DFT results

AuAg2In [P3m1] / PBE / electronic density of states near the Fermi level (within about 0.2 eV): 0.234 states/eV per atom / average Fermi velocity: 10.86 10⁵ m/s
LaB6 [Pm-3m], +2% uniaxial strain along [001] / PBEsol+SOC / electronic density of states near the Fermi level (within about 0.2 eV): 0.133 states/eV per atom
W2Al3 [I4/mmm] / LAK / electronic density of states near the Fermi level (within about 0.2 eV): 0.384 states/eV per atom
hcp Lu, +2% uniaxial strain along [0001], other dimensions held / WC / electronic density of states near the Fermi level (within about 0.2 eV): 1.679 states/eV per atom / average Fermi velocity: 3.136 10⁵ m/s
NiAs-type SnCu [P63/mmc], -2.4% biaxial strain in the (0001) plane / PBE / electronic density of states near the Fermi level (within about 0.2 eV): 0.338 states/eV per atom / average Fermi velocity: 10.91 10⁵ m/s / elastic strain energy: 11.98 meV atom⁻¹ / mean in-plane stress σ∥ (positive = tensile): -3.869 GPa
fcc ScH2 / PBEsol / electronic density of states near the Fermi level (within about 0.2 eV): 0.233 states/eV per atom / average Fermi velocity: 5.664 10⁵ m/s / polarization-averaged intraband plasma energy: 4.785 eV / mean ρ0 × λ over crystal directions: 12.41 10⁻¹⁶ Ω m²
VNbCN [R3m], on the lattice of TiNbCN / PBE / electronic density of states near the Fermi level (within about 0.2 eV): 0.446 states/eV per atom / average Fermi velocity: 4.420 10⁵ m/s
TaAl [Pm-3m] / r2SCAN / electronic density of states near the Fermi level (within about 0.2 eV): 0.930 states/eV per atom / polarization-averaged intraband plasma energy: 6.386 eV / mean ρ0 × λ over crystal directions: 6.996 10⁻¹⁶ Ω m²
HfNbGe2 [P4/mmm] / PBE / electronic density of states near the Fermi level (within about 0.2 eV): 0.620 states/eV per atom / average Fermi velocity: 4.034 10⁵ m/s
ordered AlP0.5As0.5 [R-3m] / r2SCAN+D4 / electronic density of states near the Fermi level (within about 0.2 eV): 0.281 states/eV per atom / average Fermi velocity: 6.957 10⁵ m/s
Ta2Co [I4/mcm] / LAK / electronic density of states near the Fermi level (within about 0.2 eV): 0.828 states/eV per atom
InBAs2 [P-4m2] / PBEsol (remark: doubtful) / electronic density of states near the Fermi level (within about 0.2 eV): 0.047 states/eV per atom
TiMo [Pm-3m] / PBEsol / electronic density of states near the Fermi level (within about 0.2 eV): 1.673 states/eV per atom / average Fermi velocity: 4.306 10⁵ m/s
WRu2 [I4/mmm] / PBE / electronic density of states near the Fermi level (within about 0.2 eV): 1.271 states/eV per atom / average Fermi velocity: 4.130 10⁵ m/s
TaGaN2 [P3m1], on the lattice of TaAlN2 / LDA / electronic density of states near the Fermi level (within about 0.2 eV): 0.418 states/eV per atom / average Fermi velocity: 3.932 10⁵ m/s
ZnCu [Pmma], on the lattice of AlCu / LDA / electronic density of states near the Fermi level (within about 0.2 eV): 0.288 states/eV per atom
VP [P63/mmc] / r2SCAN+SOC / electronic density of states near the Fermi level (within about 0.2 eV): 0.947 states/eV per atom
Cu3Au-type Pt3Sn / PBEsol / electronic density of states near the Fermi level (within about 0.2 eV): 0.295 states/eV per atom / average Fermi velocity: 3.118 10⁵ m/s / polarization-averaged intraband plasma energy: 2.362 eV / mean ρ0 × λ over crystal directions: 30.43 10⁻¹⁶ Ω m²
B32 LiGa, -2% biaxial strain in the (001) plane / vdW-DF2 (remark: doubtful) / electronic density of states near the Fermi level (within about 0.2 eV): 0.202 states/eV per atom
Mo3NbN4 [P4/mmm], on the lattice of Ti3NbN4 / r2SCAN+D3(BJ)-ATM / electronic density of states near the Fermi level (within about 0.2 eV): 0.622 states/eV per atom
hexagonal ReB2 [P63/mmc], at 4 GPa / PBE / electronic density of states near the Fermi level (within about 0.2 eV): 0.213 states/eV per atom
Ti2NbCN2 [P3m1] / PBEsol / electronic density of states near the Fermi level (within about 0.2 eV): 0.376 states/eV per atom / Hill-averaged shear modulus GH: 197.1 GPa / Young's modulus (Voigt–Reuss–Hill average): 485.1 GPa / elastic tensor component C11: 553.1 GPa / elastic tensor component C12: 156.9 GPa / elastic tensor component C13: 191.3 GPa
rock-salt YAs / PBE / electronic density of states near the Fermi level (within about 0.2 eV): 0.113 states/eV per atom / polarization-averaged intraband plasma energy: 2.466 eV / mean ρ0 × λ over crystal directions: 58.39 10⁻¹⁶ Ω m²
HfNi2Ga [Fm-3m] / r2SCAN / electronic density of states near the Fermi level (within about 0.2 eV): 0.658 states/eV per atom / average Fermi velocity: 3.748 10⁵ m/s